Computed values

* thortveitite-type O7Si2Y2: r2SCAN ε_inf 3.06, frequency of the lowest Γ-point optical mode 111 1/cm, maximum phonon frequency ω_max at Γ (with NAC) 1146 1/cm
* LiMg2N4Tc in Pnma: r2SCAN magnetic moment 0.00 Bohr magnetons per atom
* O5Pb2W in C2/m: r2SCAN electron effective mass 0.93 m₀
* Ca2InSbSr2 in P21/m: r2SCAN+rVV10 cell volume per atom 34.8 Å3/atom
* B2F7K in C2: r2SCAN+rVV10 theoretical smallest valence-to-conduction band separation at the same k-point 8.90 eV
* CsSb(BO3)2 in R-3c: r2SCAN magnetic moment 0.00 Bohr magnetons per atom
* CdN5Si2Ti2 in R-3m: r2SCAN+rVV10 flat-surface solar absorptance 53 %, plasmonic FOM (−Re ε/Im ε) at 633 nm 0.42, R at 633 nm 51 %
* BiC2KO6 in C2/c: r2SCAN, of the electrons alone, at long wavelengths index of refraction (n) 1.759, birefringence 0.263